Simulation summary

| compound | space group | system | theory | magnetization M [μ_B/atom] |
|---|---|---|---|---|
| Co3Ni | Pm-3m, #221 | - | GGA-PBEsol | 1.4 |
| CoRuTaTi | F-43m, #216 | under 2 GPa pressure | optB86b-vdW | 0.4 |
| Cr3NiCaO8 | R-3m, #166 | - | r²SCAN | 0.6 |
| Cr4AlCuS8 | F-43m, #216 | under 8 GPa pressure | GGA-PBEsol | 0.8 |